The band of the wag of NH2 bonded to Al (mixed with the rock of NH2 bonded to Al; motion of the slab's own bonds; the highest in wavenumber of 3 such; one mode per cell) on AlN(0001) covered by 3/4 ML NH2 + 1/4 ML NH3 at Al atop sites (1.0 nm² supercell) was studied in r2SCAN+rVV10 (remark: the slab has an unscreened polarization field), where its harmonic wavenumber equals 753 cm-1.

Within binary-encounter-Bethe (BEB) theory on Hartree-Fock orbitals with an ωB97M-V threshold, gaseous ZrCl3(StBu) (name: (tert-butanethiolato)trichlorozirconium) (remark: not checked against measurements; Hartree-Fock's electronic state may differ from DFT's) is found to have a total electron-impact ionization cross section at 10 eV of 0.124 Å², a total electron-impact ionization cross section at 12 eV of 0.611 Å², a total electron-impact ionization cross section at 15 eV of 2.88 Å², a total electron-impact ionization cross section at 20 eV of 9.05 Å², a total electron-impact ionization cross section at 30 eV of 17.6 Å² and a total electron-impact ionization cross section at 50 eV of 24.5 Å².

Within ωB97M-V//r2SCAN+rVV10, SiMe2(NMe2)2 adsorbed on bare monoclinic HfO2(-111) (coverage 0.76 per nm², reacted: split into SiC4H12N (on Hf and O) and C2H6N (on Hf), 1 Si-N bond opened) (remark: not checked against measurements; other products may be lower) is found to have a reactive adsorption energy from the gas (negative if exothermic) of -2.84 eV.

dissociative ionization of gaseous SiH2FI into SiH2I + F⁺ + 2 e⁻ by electron impact was studied in PBE0-D3(BJ)//ωB97X-D3(BJ) (remark: not checked against measurements), where its thermochemical threshold energy at 0 K equals 23.58 eV.

monoclinic Hf0.25Zr0.75O2 (P21/c) with uncompensated O vacancies on 6.25% of O sites (fully relaxed, single Zr24Hf8O60 SQS) was studied in DFT (PBEsol) (remark: not checked against measurements), where its mean static permittivity (at fixed strain) equals 21.3, its mean optical permittivity equals 6.72, its lowest principal static permittivity (at fixed strain) equals 17.2, its middle principal static permittivity (at fixed strain) equals 22.1 and its highest principal static permittivity (at fixed strain) equals 24.6.

Within ωB97M-V//ωB97X-D3(BJ), gaseous P(vinyl)2 (name: divinylphosphorus) is found to have a P 3p share of the orbital emptied by vertical ionization of 60 %, a C 2p share of the orbital emptied by vertical ionization of 40 % and a root-mean-square radius of the orbital emptied by vertical ionization of 2.2 Å.

The etch step (*O)4Si + HF(g) + NH3(g) → (*O)3SiF + *OH + NH3(g) (HF breaking the Si-O back bond, with NH3 as the proton's relay) on bare α-quartz SiO2(0001), closed by siloxane bridges (1.44 nm² cell) was studied in HSE06-D3(BJ)//r2SCAN+rVV10 with a ωB97M-V cluster correction (remark: not checked against measurements), where its co-adsorption energy of both molecules before reaction (negative if bound) equals -0.89 eV.

Within optB88-vdW//rev-vdW-DF2, SiH2Cl2* → SiH2Cl* + Cl* on Co/Si-terminated CoSi(100) (remark: not checked against measurements) is found to have a reaction energy (each species adsorbed separately) of -0.08 eV.

gaseous CH3CH2CH2CHOC(O)CH3 was studied in ωB97M-V//ωB97X-D3(BJ) (remark: not checked against measurements), where its adiabatic ionization energy equals 6.42 eV.

Within ωB97M-V/SMD//B3LYP-D4 with 12 explicit outer waters, the ligand substitution [Ni(H2O)6]²⁺ + C10H8N2 ⇄ [Ni(C10H8N2)(H2O)4]²⁺ + 2 H2O in aqueous medium (ligand, in any protonation state: 2,2′-bipyridine) (remark: this method missed its lab check; the method's mean absolute error on like measurements is 1.8 log units) is found to have a log10 of the binding constant at 25 °C of 9.6 and a standard Gibbs energy of reaction at 25 °C of -55.0 kJ/mol.

fcc Ir(111) leads across roughly 15 Å of liquid-quenched TiN (energy minimum of 3 small configurations, bottom-up stacking, close-packed rows parallel, lead orientations aligned) was studied in LAK + Landauer transport (remark: the same calculation in r2SCAN missed its lab check on sharp joins of pure metals; a learned potential made the glass), where its specific resistance equals 8.38 fΩ m², its mean electron reflection probability equals 94.0 % and its Landauer conductance per area equals 0.1121 ×10¹⁵ S/m².

Within rev-vdW-DF2, scission of surface-bound CH3CC into surface-bound CH3C and a carbon adatom on Ru(10-11) (remark: not checked against measurements) is found to have a reaction energy (each species adsorbed separately) of -0.88 eV.

Ru_i in tetragonal BaTiO3 in P4mm was studied in HSE06 hybrid DFT (remark: the perfect host is probably unstable at 0 K; a lower state may be missing; this method missed its lab check on levels), where its zero phonon line (hole capture at charge +2) equals 1.82 eV, its relaxation energy (hole capture at charge +2) equals 1.10 eV, its mean phonon energy (hole capture at charge +2) equals 56 meV, its lower bound on the Huang Rhys factor (hole capture at charge +2) equals 19.5, its classical barrier to nonradiative capture (hole capture at charge +2) equals 0.12 eV and its emission peak if radiative (hole capture at charge +2) equals 0.72 eV.

Within transition-state theory on r2SCAN+rVV10, the reaction O-H* + WF6 → O-WF5* + HF on amorphous-like RuO2 layer on Ru(0001) with 3.8 surface OH per nm² (modelling Ru's native oxide) (1.57 nm² supercell, gas pressure 10 Pa) (remark: this method missed its lab check on sticking probabilities; a lower path may exist; includes a rearrangement of the surface; one patch of a glass that a learned potential made; other bonds change too; with estimated vibrations) is found to have a log10 of the net rate per site in s⁻¹, ignoring competing reactions (150 °C) of 0.4, a log10 of the net rate per site in s⁻¹, ignoring competing reactions (250 °C) of 1.3, a log10 of the net rate per site in s⁻¹, ignoring competing reactions (350 °C) of 1.1 and a log10 of the net rate per site in s⁻¹, ignoring competing reactions (450 °C) of 1.0.

Within DFT (PBEsol), the asymmetric 61.9° grain boundary (1 -5 5)/(-7 -1 1) (Σ17) in CsCl-type OsAl (remark: not checked against measurements) is found to have a grain boundary energy of 1.46 J/m².

gaseous RuH(PF3)4⁻ (singlet, anion of: hydridotetrakis(trifluorophosphine)ruthenium) was studied in ωB97X-D3(BJ), where its zero-point energy equals 1.346 eV.